[r2SCAN+D3(BJ)] ScSb2Se2S2Br in C2/m, +2% uniaxial strain along [010] (remark: without LO-TO splitting): highest zone-center phonon = 291 cm⁻¹